First-principles data

According to SCAN, AgCo2Ta (space group Fm-3m) (remark: doubtful) has a density of states within about 0.2 eV of the Fermi level of 0.354 states/eV per atom.
At the HSE06@PBE level, Ga2AlB3N6 (space group P3m1) shows a theoretical band gap of 4.06 eV.
According to GGA-PBE, ordered Ga0.25Al0.75N (space group P-43m) ((001) in-plane biaxial strain of -2%) has an energy relative to the unstrained cell of 7.826 meV/atom and a mean in-plane stress, positive in tension of -5.852 GPa.
According to GGA-PBE, Pb3CuZr5 (space group P63/mcm) ((0001) in-plane biaxial strain of -0.5%) has a strain normal to the (0001) plane of 0.274 %.